Computed values

gaseous WO2Et2, name: diethyldioxotungsten by binary-encounter-Bethe (BEB) theory on G0W0 levels//ωB97X-D3(BJ) (remark: not checked against measurements) => Maxwellian electron-impact ionization rate coefficient at Te = 2 eV 3.1e-16 m³/s, Maxwellian electron-impact ionization rate coefficient at Te = 3 eV 3e-15 m³/s, Maxwellian electron-impact ionization rate coefficient at Te = 5 eV 2.2e-14 m³/s, Maxwellian electron-impact ionization rate coefficient at Te = 10 eV 1.3e-13 m³/s
gaseous AuH, name: gold monohydride by binary-encounter-Bethe (BEB) theory on G0W0 levels//ωB97X-D3(BJ) (remark: not checked against measurements) => Maxwellian electron-impact ionization rate coefficient at Te = 2 eV 2.5e-16 m³/s, Maxwellian electron-impact ionization rate coefficient at Te = 3 eV 1.9e-15 m³/s, Maxwellian electron-impact ionization rate coefficient at Te = 5 eV 1.2e-14 m³/s, Maxwellian electron-impact ionization rate coefficient at Te = 10 eV 5.6e-14 m³/s
gaseous LaCl3(OH2), name: aquatrichlorolanthanum by binary-encounter-Bethe (BEB) theory on G0W0 levels//ωB97X-D3(BJ) (remark: not checked against measurements) => Maxwellian electron-impact ionization rate coefficient at Te = 2 eV 4.8e-16 m³/s, Maxwellian electron-impact ionization rate coefficient at Te = 3 eV 4.3e-15 m³/s, Maxwellian electron-impact ionization rate coefficient at Te = 5 eV 2.8e-14 m³/s, Maxwellian electron-impact ionization rate coefficient at Te = 10 eV 1.4e-13 m³/s
gaseous SOF3, name: trifluorooxosulfur by binary-encounter-Bethe (BEB) theory on G0W0 levels//ωB97X-D3(BJ) (remark: not checked against measurements) => Maxwellian electron-impact ionization rate coefficient at Te = 2 eV 2.6e-17 m³/s, Maxwellian electron-impact ionization rate coefficient at Te = 3 eV 3.7e-16 m³/s, Maxwellian electron-impact ionization rate coefficient at Te = 5 eV 3.9e-15 m³/s, Maxwellian electron-impact ionization rate coefficient at Te = 10 eV 3.1e-14 m³/s
gaseous MoO2(OH), name: hydroxodioxomolybdenum by binary-encounter-Bethe (BEB) theory on G0W0 levels//ωB97X-D3(BJ) (remark: not checked against measurements) => Maxwellian electron-impact ionization rate coefficient at Te = 2 eV 1.7e-16 m³/s, Maxwellian electron-impact ionization rate coefficient at Te = 3 eV 1.5e-15 m³/s, Maxwellian electron-impact ionization rate coefficient at Te = 5 eV 1.1e-14 m³/s, Maxwellian electron-impact ionization rate coefficient at Te = 10 eV 6e-14 m³/s
gaseous SnMeCl2, name: dichloro(methyl)tin by binary-encounter-Bethe (BEB) theory on G0W0 levels//ωB97X-D3(BJ) (remark: not checked against measurements) => Maxwellian electron-impact ionization rate coefficient at Te = 2 eV 4e-16 m³/s, Maxwellian electron-impact ionization rate coefficient at Te = 3 eV 3.3e-15 m³/s, Maxwellian electron-impact ionization rate coefficient at Te = 5 eV 2.2e-14 m³/s, Maxwellian electron-impact ionization rate coefficient at Te = 10 eV 1.1e-13 m³/s
gaseous InCl2(OH), name: dichloro(hydroxo)indium by binary-encounter-Bethe (BEB) theory on G0W0 levels//ωB97X-D3(BJ) (remark: not checked against measurements) => Maxwellian electron-impact ionization rate coefficient at Te = 2 eV 1.9e-16 m³/s, Maxwellian electron-impact ionization rate coefficient at Te = 3 eV 2e-15 m³/s, Maxwellian electron-impact ionization rate coefficient at Te = 5 eV 1.5e-14 m³/s, Maxwellian electron-impact ionization rate coefficient at Te = 10 eV 8.1e-14 m³/s
gaseous GaH2(OSiMe3), name: dihydrido(trimethylsiloxo)gallium by binary-encounter-Bethe (BEB) theory on G0W0 levels//ωB97X-D3(BJ) (remark: not checked against measurements) => Maxwellian electron-impact ionization rate coefficient at Te = 2 eV 3.4e-16 m³/s, Maxwellian electron-impact ionization rate coefficient at Te = 3 eV 3.2e-15 m³/s, Maxwellian electron-impact ionization rate coefficient at Te = 5 eV 2.3e-14 m³/s, Maxwellian electron-impact ionization rate coefficient at Te = 10 eV 1.2e-13 m³/s
gaseous PtCl2(tmeda), name: dichloro(tetramethylethylenediamine)platinum by binary-encounter-Bethe (BEB) theory on Hartree-Fock orbitals with an ωB97M-V threshold (remark: not checked against measurements) => Maxwellian electron-impact ionization rate coefficient at Te = 2 eV 1.1e-15 m³/s, Maxwellian electron-impact ionization rate coefficient at Te = 3 eV 7.7e-15 m³/s, Maxwellian electron-impact ionization rate coefficient at Te = 5 eV 4.5e-14 m³/s, Maxwellian electron-impact ionization rate coefficient at Te = 10 eV 2.2e-13 m³/s
gaseous CoCp(PF3), name: (cyclopentadienyl)(trifluorophosphine)cobalt by binary-encounter-Bethe (BEB) theory on Hartree-Fock orbitals with an ωB97M-V threshold (remark: not checked against measurements) => Maxwellian electron-impact ionization rate coefficient at Te = 2 eV 7.3e-16 m³/s, Maxwellian electron-impact ionization rate coefficient at Te = 3 eV 4.4e-15 m³/s, Maxwellian electron-impact ionization rate coefficient at Te = 5 eV 2.3e-14 m³/s, Maxwellian electron-impact ionization rate coefficient at Te = 10 eV 1.1e-13 m³/s
gaseous Pt(MeCp)Me2(NH2), name: amidodimethyl(methylcyclopentadienyl)platinum by binary-encounter-Bethe (BEB) theory on G0W0 levels//ωB97X-D3(BJ) (remark: not checked against measurements) => Maxwellian electron-impact ionization rate coefficient at Te = 2 eV 1.5e-15 m³/s, Maxwellian electron-impact ionization rate coefficient at Te = 3 eV 9.4e-15 m³/s, Maxwellian electron-impact ionization rate coefficient at Te = 5 eV 5.2e-14 m³/s, Maxwellian electron-impact ionization rate coefficient at Te = 10 eV 2.5e-13 m³/s
gaseous MoCl4(NH2), name: amidotetrachloromolybdenum by binary-encounter-Bethe (BEB) theory on Hartree-Fock orbitals with an ωB97M-V threshold (remark: not checked against measurements; its ionization threshold is unsure) => Maxwellian electron-impact ionization rate coefficient at Te = 2 eV 2.8e-16 m³/s, Maxwellian electron-impact ionization rate coefficient at Te = 3 eV 2.8e-15 m³/s